Simulation summary

Compound & Space group & Method & Density [g/cm³] & Cohesive energy [eV/atom] & States at Fermi level [per eV per atom] \\
\hline
orthorhombic Ba2 Ni1 Si1 & No. 63 & r2SCAN & 5.43 & 3.61 & 0.29 \\